DFT results

bare Rh(111) slab, C atom (in C2H6NSi; bonded to 3 H and N; one of 2 alike) of reacted SiH3(NMe2) (split into C2H6NSi (on Rh) and 3 × H (on Rh)), areal coverage of 1.01 per square nanometer; r²SCAN ΔSCF on r²SCAN+rVV10 geometries (remark: not checked against measurements; other products may be lower); initial-state part of the C 1s shift (relative to C bonded to 3 H and N in gaseous SiH3(NMe2), after adding the adsorbate-free surface's work function) 1.06 eV
amorphous phase of In-Ga-Zn-O with 1:2:1 cation stoichiometry, O atom (bonded to 1 In, 1 Ga and 1 Zn at 1.82 to 2.12 Å), quenched structure 1, no defects; r²SCAN with semicore states (remark: such values missed their lab check; a learned potential made the glass); oxygen-17 quadrupolar coupling C_Q 4.60 MHz
amorphous In-Ga-Zn oxide (In:Ga:Zn = 1:1:4), Zn atom (bonded to 3 O; to 4 O without the defect; 1.70 Å from the defect) at an O vacancy (charge 0; the missing O was bonded to 1 Ga and 2 Zn; nearest metals Ga at 1.5 Å, Zn at 1.7 Å, Zn at 1.7 Å, Zn at 3.4 Å and Zn at 3.4 Å); LAK on r²SCAN geometries (remark: such values missed their lab check; a learned potential made the glass); nuclear quadrupole coupling constant C_Q of ⁶⁷Zn -20.2 MHz
pseudomorphic 2 ML Nb/W(110); PBEsol (remark: the added element's arrangement is assumed); workfunction 4.8 eV
monoclinic hafnium oxide, Na dopant on a Hf site (Na_Hf), spin-polarized, total moment 1 μB at charge state -2 and 0 μB at charge state -3; DD-r²SCAN (remark: one charge is never the lowest (negative U); the host also self-traps holes; such values missed their lab check); photon energy of vertical emission on hole capture at charge -3, if radiative 0.59 eV; Franck-Condon photoionization energy for hole release from charge -2 3.56 eV
amorphous InGaZnO4 generated with a cooling rate of 270 K/ps, O atom (bonded to 2 In, 1 Ga and 1 Zn; 3.66 Å from the defect) at an O vacancy (charge 0; the missing O was bonded to 2 In and 1 Ga; nearest metals In at 1.7 Å, In at 1.8 Å, Ga at 2.4 Å, Ga at 3.5 Å and In at 3.7 Å); HSE06 on r²SCAN geometries (remark: such values missed their lab check; a learned potential made the glass; includes a lasting rearrangement of the glass); oxygen-17 quadrupolar coupling C_Q 2.31 MHz
SiH3SiH on Si-terminated MnP-type RhSi(011), axes b < a < c; rev-vdW-DF2 (remark: some starts fell apart, so it may be short-lived); shortest adsorbate-to-substrate Si–Rh bond distance 2.40 Å; nearest-neighbor distance from adsorbate Si to surface Si 2.69 Å; shortest adsorbate-to-substrate H–Rh bond distance 1.70 Å; length of the longest Si-H bond within the adsorbed species 1.76 Å; d(Si–Si) in the adsorbate 2.44 Å
disilicon dinitride oxide (#36), O vacancy adjacent to antisite N on the O sublattice (V_O–N_O), charge 0, spin 1/2, about Cs symmetry, nucleus: N with 2 Si at 1.69 Å, part of the defect and with the most spin; DD-PBE0 on HSE06 geometries; isotropic ¹⁴N hfcc 28.6 MHz; ¹⁴N anisotropic hyperfine constant b (A∥ = a + 2b) 38.5 MHz; C_Q(¹⁴N) 5.47 MHz; N↑ − N↓ in the atom's Voronoi cell 0.837 electrons
gaseous IrCl⁺, quartet, cation of: iridium monochloride; ωB97X-D3(BJ); Hirshfeld atomic charge of Ir 0.87 e; Hirshfeld atomic charge of Cl 0.13 e; integrated spin density on the Ir atom (Hirshfeld partitioning) 2.59; integrated spin density on the Cl atom (Hirshfeld partitioning) 0.41
gaseous tetramethylsilane (SiMe4), C atom (bonded to 3 H and Si; one of 4 alike), gas phase, single molecule; r²SCAN+rVV10; internuclear distance of the carbon-hydrogen bond 1.09 Å; internuclear distance of the carbon-silicon bond 1.87 Å
amorphous In-Zn-O with In:Zn = 1:1, O atom (neighbours Zn at 1.98 Å (which has 4 O), In at 2.10 Å (6 O), In at 2.13 Å (6 O), In at 2.51 Å (6 O); H at 2.16 Å; 2.16 Å from the defect) at interstitial H (charge 0; as H on metal; nearest metals Zn at 1.7 Å, In at 2.2 Å, Zn at 2.3 Å, In at 2.6 Å and Zn at 2.9 Å); r2SCAN (remark: a learned potential made the glass; the structure isn't a minimum in HSE06; this form is never the stable one in HSE06); isotropic component of the ¹⁷O hyperfine tensor -29.0 MHz; ¹⁷O HFC tensor principal value of least magnitude -5.3 MHz; intermediate-magnitude principal value of the ¹⁷O hyperfine tensor -5.4 MHz; principal ¹⁷O hyperfine coupling constant of largest magnitude -76.3 MHz
Mo(110) (clean surface), reaction MoOCl4 → MoOCl3* + Cl* at a full inhibitor layer of aniline (bound by aniline → C6H6N* + ½ H2; 2.6 per nm²), less one molecule per cell,, in-plane cell area 1.54 nm², pressure of the gas 10 Pa; transition-state theory on optB88-vdW//r²SCAN+rVV10 (remark: not checked against measurements; with estimated vibrations); log10(k/s⁻¹) from the adsorbed state at 400 °C 11.2
aqueous cleavage of the Ge-Ge bond of GeH3-GeH3 (a cluster model of germanium) by water, microsolvated by 3 additional waters, in pure water, direct adduct-free channel; r²SCAN-D4/SMD//B3LYP-D4 (remark: this method missed its lab check; rough, as its top isn't a saddle; ωB97M-V's barriers for Ge and SiGe are far above those from measured etch rates); activation free energy at 25 °C (largest rise from the reactants or any earlier minimum) 165.3 kJ/mol; log₁₀(k_TST/s⁻¹) per bond (pure H₂O, 25 °C) -16.2
magnesium oxide, La dopant on a Mg site (La_Mg), q = +1; PBEsol; La self-force constant (same in all directions) 22.5 eV/Å²
gaseous Ta(NtBu)Cl3, name: (tert-butylimido)trichlorotantalum; ωB97M-V//ωB97X-D3(BJ); weight of Ta-centered 5d orbitals in the relaxed anion's excess-electron orbital 69 %; weight of Cl-centered 3p orbitals in the relaxed anion's excess-electron orbital 17 %; weight of Ta-centered 6s orbitals in the relaxed anion's excess-electron orbital 6 %; portion of the geometry-optimised anion's extra-electron orbital falling outside the shells occupied in the free atoms 6 %; rms radius of the added electron's orbital at the anion equilibrium geometry 1.7 Å
hydroxylated α-cristobalite SiO2(101) (single silanols, 4.9 OH/nm²), Hf atom (in C12H15HfS; bonded to 10 C and S, and to O of the surface) of the adsorbed product of the step O-Hf(MeCp)2(OMe)* + H2S → O-Hf(MeCp)2(SH)* + MeOH (earlier: Hf(MeCp)2Me(OMe) binds at O-H and loses Me as CH4), areal coverage of 0.61 per square nanometer; PBEsol ΔSCF on r²SCAN+rVV10 geometries (remark: not checked against measurements; the product may have lower forms; less sure for a transition metal in a compound); core-level Hf 4f7/2 binding-energy shift (relative to Hf bonded to O and 11 C in gaseous Hf(MeCp)2Me(OMe)) 0.82 eV
amorphous Ga-Zn-O with Ga:Zn = 1:5, O atom (bonded to 4 Zn; 3.33 Å from the defect) at interstitial H (charge +1; as a hydroxyl; nearest metals Zn at 2.3 Å, Zn at 2.4 Å, Zn at 2.5 Å, Zn at 2.7 Å and Zn at 3.0 Å); LAK on r²SCAN geometries (remark: such values missed their lab check; a learned potential made the glass); oxygen-17 quadrupolar coupling C_Q -1.24 MHz
amorphous In-Ga-O with In:Ga = 1:1, In atom (neighbours O at 2.07, 2.19, 2.22 and 2.60 Å; nearest metal Ga at 2.89 Å; 3.34 Å from the defect) with the most spin in its sphere at an O vacancy holding one H (charge 0; as H on metal; the missing O was bonded to 3 In; nearest metals In at 1.9 Å, In at 2.1 Å, Ga at 3.2 Å, In at 3.3 Å and In at 3.5 Å); r2SCAN (remark: not checked against measurements; a learned potential made the glass; it may ionize in a larger cell; this method's Ga and In couplings were 30 to 70% too small in two measured radicals; the isotropic part lacks core polarization; this form is never the stable one in HSE06); isotropic ¹¹⁵In HFCC 7643 MHz; weakest principal hyperfine coupling to the indium-115 nucleus 7577 MHz; ¹¹⁵In hyperfine coupling tensor principal component (intermediate in magnitude) 7579 MHz; principal ¹¹⁵In hyperfine coupling constant of greatest magnitude 7773 MHz
amorphous Ta2O5 with 4.7 OH/nm², reaction O-H* + MoO2Br2 → O-MoOBr2(OH)*, 1.27 nm² of surface per supercell; r²SCAN+rVV10 (remark: this method missed its lab check on barriers; a higher saddle may lie on the way; one patch of a glass that a learned potential made; other bonds change too; the slab has a lower form); ΔE‡ relative to the separated reactants -1.39 eV
HZO (#7), interstitial N (N_i), polar orthorhombic phase, Hf and Zr in alternate (001) planes, charge -2, spin 1/2, about C1 symmetry, nucleus: Hf with 7 O at 2.06 to 2.35 Å and 1 N at 2.46 Å, 2.46 Å from the atom with the most spin; HSE06 (remark: this charge is never the stable one); N↑ − N↓ in the atom's Voronoi cell 0.034 electrons; local s-channel spin population (PAW-sphere projection) 0.001 electrons; PAW-sphere p spin population of the atom 0.003 electrons; d-orbital spin population in the atom's PAW sphere 0.024 electrons
Al(N(CH3)2)2(acac) adsorbed on Al-terminated θ-CuAl2(001), acac: acetylacetonate; detailed balance with unit sticking on rev-vdW-DF2 (remark: this method missed its lab check on binding energies); log10(k_d/s⁻¹) for desorption at 200 °C -7.4; log10(k_d/s⁻¹) for desorption at 300 °C -2.4; log10(k_d/s⁻¹) for desorption at 400 °C 1.0
O solute at an asymmetric (10 -6 -4 1)/(8 -6 -2 -9) boundary (θ = 70°) in HCP Ru, lowest-energy configuration from the search, coverage 1.99 nm⁻²; RPBE (remark: not checked against measurements; the solute changed the boundary's structure); per-solute average segregation energy vs. the ground-state site in bulk Ru, negative if bound -2.57 eV
gaseous SO(OH)2, name: sulfurous acid; CCSD(T)//ωB97X-D3(BJ) (remark: not checked against measurements); EA (adiabatic, anion made up of loosely associated fragments) 1.97 eV; vertical photodetachment energy of the anion (loosely associated fragments) 2.05 eV
B2 RuSc (#221); RPBE + Boltzmann transport with electron-phonon scattering (remark: the same calculation in r2SCAN missed its lab check on Hall coefficients for a constant mean free path); ordinary Hall effect (OHE) coefficient at 295 K (weak field, negative for electrons) 0.877 ×10⁻¹⁰ m³/C; phonon-limited μ_H(295 K) 10 cm²/Vs